Calculated properties

When the reaction Hf(MeCp)2Me(OMe) → Hf(MeCp)2(OMe)* + Me* (Hf(MeCp)2Me(OMe) = methoxo(methyl)bis(methylcyclopentadienyl)hafnium) at a full inhibitor layer of bis(dimethylamino)dimethylsilane (bound by SiMe2(NMe2)2 → SiC4H12N* + C2H6N*; 1.3 per nm²) on clean W(110) surface (at a gas pressure of 10 Pa, in a 1.48 nm² simulation cell) is calculated with transition-state theory on optB88-vdW//r²SCAN+rVV10 (remark: not checked against measurements; a product has no bond to the surface, and might desorb; an unconfirmed saddle; the inhibitors move aside, over an unknown barrier; the product can fall back, so it assumes a further step that takes 1 s; with estimated vibrations), the common logarithm of the net per-site reaction rate in s⁻¹ at 150 °C, competition from other reactions ignored is -21.9, the common logarithm of the net per-site reaction rate in s⁻¹ at 250 °C, competition from other reactions ignored is -21.0 and the common logarithm of the net per-site reaction rate in s⁻¹ at 350 °C, competition from other reactions ignored is -20.3. We ran transition-state theory on optB88-vdW//r²SCAN+rVV10 on the reaction [C5H7O2]* + Hf(OtBu)4 → OtBu* + [C5H7O2]Hf(OtBu)3 (Hf(OtBu)4 = tetrakis(tert-butoxo)hafnium) at a full inhibitor layer of acetylacetone (enol) (bound by Hacac + NH2* → C5H7O2* + NH3; 3.4 per nm²) on a-Si3N4 with an areal density of 4.3 per nm² for NH2 and 4.3 per nm² for NH (at a gas pressure of 10 Pa, in a 1.16 nm² simulation cell) (remark: not checked against measurements; crowded by its periodic images; from a constrained structure, not a true saddle; its edge-sharing tetrahedra may be unusually reactive; one patch of a glass that a learned potential made; the final products' energy is unknown; the slab has a lower form; with estimated vibrations) and found that its common logarithm of the net per-site reaction rate in s⁻¹ at 150 °C, competition from other reactions ignored is -76.9, its common logarithm of the net per-site reaction rate in s⁻¹ at 250 °C, competition from other reactions ignored is -63.5 and its common logarithm of the net per-site reaction rate in s⁻¹ at 350 °C, competition from other reactions ignored is -54.4. When the reaction BuSH → SBu* + H* (by S-H scission, opening one of the surface's Si-Si bonds; BuSH = butanethiol) on Si(100)-(2×1) with Cl-Si-Si-Cl surface dimers (one Cl per dimer atom) (at a gas pressure of 10 Pa, in a 1.18 nm² simulation cell) is calculated with transition-state theory on r²SCAN+rVV10 (remark: this method missed its lab check on sticking probabilities; the product can fall back, so it assumes a further step that takes 1 s; with estimated vibrations), the common logarithm of the net per-site reaction rate in s⁻¹ at 150 °C, competition from other reactions ignored is -15.9, the common logarithm of the net per-site reaction rate in s⁻¹ at 250 °C, competition from other reactions ignored is -15.3, the common logarithm of the net per-site reaction rate in s⁻¹ at 350 °C, competition from other reactions ignored is -15.2 and the common logarithm of the net per-site reaction rate in s⁻¹ at 450 °C, competition from other reactions ignored is -15.1. When the reaction BCl3 → BCl2* + Cl* on a-Al2O3 with a surface OH coverage of 7.2 per nm² (at a gas pressure of 10 Pa, in a 1.11 nm² simulation cell) is calculated with transition-state theory on HSE06-D3(BJ)//r²SCAN+rVV10 (remark: r2SCAN+rVV10 missed its lab check on sticking probabilities; includes a surface proton's move; one patch of a glass that a learned potential made; other bonds change too; the product can fall back, so it assumes a further step that takes 1 s; the slab has a lower form), the common logarithm of the net per-site reaction rate in s⁻¹ at 150 °C, competition from other reactions ignored is -4.0, the common logarithm of the net per-site reaction rate in s⁻¹ at 250 °C, competition from other reactions ignored is -3.2, the common logarithm of the net per-site reaction rate in s⁻¹ at 350 °C, competition from other reactions ignored is -2.7 and the common logarithm of the net per-site reaction rate in s⁻¹ at 450 °C, competition from other reactions ignored is -2.7. When the reaction Ru(tmm)(CO)3 → Ru(tmm)(CO)2* + CO (Ru(tmm)(CO)3 = tricarbonyl(trimethylenemethane)ruthenium) at a full inhibitor layer of butyltrihydroxysilane (bound by Si(nBu)(OH)3 → SiC4H11O3* + H*; 2.8 per nm²) on methylated amorphous SiO2 (a model of SiOCH), with 2.8 Si-CH3 and 1.4 OH per nm² (1.45 nm² cell, gas at 10 Pa) is calculated with transition-state theory on ωB97M-V//r²SCAN+rVV10 (remark: not checked against measurements; a surface atom is drawn up, over an unknown barrier; an unconfirmed saddle; one patch of a glass that a learned potential made; the slab may have a lower form; with estimated vibrations), the common logarithm of the net per-site reaction rate in s⁻¹ at 150 °C, competition from other reactions ignored is -14.9, the common logarithm of the net per-site reaction rate in s⁻¹ at 250 °C, competition from other reactions ignored is -12.1 and the common logarithm of the net per-site reaction rate in s⁻¹ at 350 °C, competition from other reactions ignored is -10.3. When the reaction O-H* + Ru(EtCp)2 → O-Ru(EtCp)* + EtCpH (Ru(EtCp)2 = bis(ethylcyclopentadienyl)ruthenium) on TiN(111) capped by 1 ML O in the next-layer N positions, with one in three O bearing H (at a gas pressure of 10 Pa, in a 0.93 nm² simulation cell) is calculated with transition-state theory on optB88-vdW//r²SCAN+rVV10 (remark: r2SCAN+rVV10 missed its lab check on sticking probabilities; a higher saddle may lie on the way; crowded by its periodic images; the path was followed in a higher electronic state; the saddle covers only part of the step), the common logarithm of the net per-site reaction rate in s⁻¹ at 150 °C, competition from other reactions ignored is -10.4, the common logarithm of the net per-site reaction rate in s⁻¹ at 250 °C, competition from other reactions ignored is -6.8, the common logarithm of the net per-site reaction rate in s⁻¹ at 350 °C, competition from other reactions ignored is -5.7 and the common logarithm of the net per-site reaction rate in s⁻¹ at 450 °C, competition from other reactions ignored is -5.0. We ran transition-state theory on rev-vdW-DF2//r²SCAN+rVV10 on the reaction SiH3(NiPr2) → SiH2(NiPr2)* + H* (SiH3(NiPr2) = (diisopropylamino)silane) at a full inhibitor layer of butanethiol (bound by BuSH → C4H9S* + ½ H2; 5.9 per nm²), less one molecule per cell, on clean Mo(110) surface (at a gas pressure of 10 Pa, in a 1.54 nm² simulation cell) (remark: not checked against measurements; from a constrained structure, not a true saddle; other bonds change too; the top may be a constrained point on the way into the layer; with estimated vibrations) and found that its common logarithm of the net per-site reaction rate in s⁻¹ at 150 °C, competition from other reactions ignored is -14.2, its common logarithm of the net per-site reaction rate in s⁻¹ at 250 °C, competition from other reactions ignored is -11.8 and its common logarithm of the net per-site reaction rate in s⁻¹ at 350 °C, competition from other reactions ignored is -10.1. When the reaction nPrCOOH → C4H7O2* + H* (by O-H scission; nPrCOOH = butanoic acid) on amorphous HfO2 with 6.7 OH per nm² (1.19 nm² cell, gas at 10 Pa) is calculated with transition-state theory on optB88-vdW//r²SCAN+rVV10 (remark: r2SCAN+rVV10 missed its lab check on sticking probabilities; no saddle was found; one patch of a glass that a learned potential made; other bonds change too; the product can fall back, so it assumes a further step that takes 1 s), the common logarithm of the net per-site reaction rate in s⁻¹ at 150 °C, competition from other reactions ignored is 4.1, the common logarithm of the net per-site reaction rate in s⁻¹ at 250 °C, competition from other reactions ignored is 0.8, the common logarithm of the net per-site reaction rate in s⁻¹ at 350 °C, competition from other reactions ignored is -1.6 and the common logarithm of the net per-site reaction rate in s⁻¹ at 450 °C, competition from other reactions ignored is -3.4. We ran transition-state theory on rev-vdW-DF2//r²SCAN+rVV10 on the reaction Hf(NO3)4 → HfN4O12* (with its ring open) at a full inhibitor layer of butanethiol (bound by BuSH → C4H9S* + ½ H2; 6.1 per nm²) on bare Cu(111) (1.48 nm² cell, gas at 10 Pa) (remark: not checked against measurements; a higher saddle may lie on the way; a product has no bond to the surface, and might desorb; a surface atom is drawn up, over an unknown barrier; an unconfirmed saddle; with estimated vibrations) and found that its common logarithm of the net per-site reaction rate in s⁻¹ at 150 °C, competition from other reactions ignored is -26.1, its common logarithm of the net per-site reaction rate in s⁻¹ at 250 °C, competition from other reactions ignored is -21.3 and its common logarithm of the net per-site reaction rate in s⁻¹ at 350 °C, competition from other reactions ignored is -18.6. When the reaction HfCl4 → HfCl3* + Cl* at a full inhibitor layer of 1,2,4-triazole (bound by triazole → C2H3N3*; 3.8 per nm²) on clean Ru(0001) surface (at a gas pressure of 10 Pa, in a 1.57 nm² simulation cell) is calculated with transition-state theory on r²SCAN+rVV10 (remark: not checked against measurements; an unconfirmed saddle; the inhibitors move aside, over an unknown barrier; the product can fall back, so it assumes a further step that takes 1 s; with estimated vibrations), the common logarithm of the net per-site reaction rate in s⁻¹ at 150 °C, competition from other reactions ignored is -3.3, the common logarithm of the net per-site reaction rate in s⁻¹ at 250 °C, competition from other reactions ignored is -2.6 and the common logarithm of the net per-site reaction rate in s⁻¹ at 350 °C, competition from other reactions ignored is -2.1. We ran transition-state theory on HSE06-D3(BJ)//r²SCAN+rVV10 on the reaction [C2H3O2]* + MoCl5 → Cl* + [C2H3O2]MoCl4* at a full inhibitor layer of acetic acid (bound by AcOH + OH* → C2H3O2* + H2O; 4.5 per nm²) on hydroxylated ZrO2(-111) in the monoclinic phase, with 4.5 bridging OH/nm² (at a gas pressure of 10 Pa, in a 1.33 nm² simulation cell) (remark: not checked against measurements; an unconfirmed saddle; in the adsorbed product the ligand only bridges to the surface; other bonds change too; the product can fall back, so it assumes a further step that takes 1 s; with estimated vibrations) and found that its common logarithm of the net per-site reaction rate in s⁻¹ at 250 °C, competition from other reactions ignored is -3.9, its common logarithm of the net per-site reaction rate in s⁻¹ at 400 °C, competition from other reactions ignored is -6.2 and its common logarithm of the net per-site reaction rate in s⁻¹ at 550 °C, competition from other reactions ignored is -7.5. We ran transition-state theory on HSE06-D3(BJ)//r²SCAN+rVV10 on the reaction O-H* + MoCl5 → O-MoCl4* + HCl (with that O pulled off the surface) on amorphous MoO3, OH coverage 4.1 nm⁻² (native MoOx model) (at a gas pressure of 10 Pa, in a 1.46 nm² simulation cell) (remark: r2SCAN+rVV10 missed its lab check on sticking probabilities; an upper limit; from a constrained structure, not a true saddle; one patch of a glass that a learned potential made; other bonds change too; with estimated vibrations) and found that its common logarithm of the net per-site reaction rate in s⁻¹ at 150 °C, competition from other reactions ignored is -0.1, its common logarithm of the net per-site reaction rate in s⁻¹ at 250 °C, competition from other reactions ignored is -0.2, its common logarithm of the net per-site reaction rate in s⁻¹ at 350 °C, competition from other reactions ignored is -0.3 and its common logarithm of the net per-site reaction rate in s⁻¹ at 450 °C, competition from other reactions ignored is -0.3. When the reaction O-H* + Hf(NMe2)4 → O-Hf(NMe2)3* + HNMe2 (Hf(NMe2)4 = tetrakis(dimethylamido)hafnium) at a full inhibitor layer of butanethiol (bound by BuSH + OH* → C4H9S* + H2O; 5.2 per nm²), less one molecule per cell, on a-InGaZnO4 with a surface OH coverage of 6.9 per nm² (at a gas pressure of 10 Pa, in a 1.16 nm² simulation cell) is calculated with transition-state theory on rev-vdW-DF2//r²SCAN+rVV10 (remark: not checked against measurements; a surface atom is drawn up, over an unknown barrier; an unconfirmed saddle; one patch of a glass that a learned potential made; the slab has a lower form; with estimated vibrations), the common logarithm of the net per-site reaction rate in s⁻¹ at 150 °C, competition from other reactions ignored is -17.6, the common logarithm of the net per-site reaction rate in s⁻¹ at 250 °C, competition from other reactions ignored is -15.3 and the common logarithm of the net per-site reaction rate in s⁻¹ at 350 °C, competition from other reactions ignored is -13.6. We ran transition-state theory on HSE06-D3(BJ)//r²SCAN+rVV10 on the reaction [C2H5O]* + Hf(NMe2)4 → NMe2* + [C2H5O]Hf(NMe2)3 (Hf(NMe2)4 = tetrakis(dimethylamido)hafnium) at a full inhibitor layer of ethanol (bound by EtOH + OH* → C2H5O* + H2O; 4.7 per nm²), less one molecule per cell, on a-Ta2O5 with a surface OH coverage of 4.7 per nm² (at a gas pressure of 10 Pa, in a 1.27 nm² simulation cell) (remark: not checked against measurements; in the adsorbed product the ligand only bridges to the surface; no saddle was found; one patch of a glass that a learned potential made; the products lie above the transition state; the slab has a lower form; with estimated vibrations) and found that its common logarithm of the net per-site reaction rate in s⁻¹ at 150 °C, competition from other reactions ignored is 4.1, its common logarithm of the net per-site reaction rate in s⁻¹ at 250 °C, competition from other reactions ignored is 4.0 and its common logarithm of the net per-site reaction rate in s⁻¹ at 350 °C, competition from other reactions ignored is 3.9. When the reaction O-H* + MoCl5 → O-MoCl4* + HCl at a full inhibitor layer of acetylacetone (enol) (bound by Hacac + OH* → C5H7O2* + H2O; 2.0 per nm²) on a-TiO2 with a surface OH coverage of 4.1 per nm² (at a gas pressure of 10 Pa, in a 1.46 nm² simulation cell) is calculated with transition-state theory on HSE06-D3(BJ)//r²SCAN+rVV10 (remark: not checked against measurements; one patch of a glass that a learned potential made; with estimated vibrations), the common logarithm of the net per-site reaction rate in s⁻¹ at 250 °C, competition from other reactions ignored is 4.1, the common logarithm of the net per-site reaction rate in s⁻¹ at 400 °C, competition from other reactions ignored is 4.0 and the common logarithm of the net per-site reaction rate in s⁻¹ at 550 °C, competition from other reactions ignored is 3.6.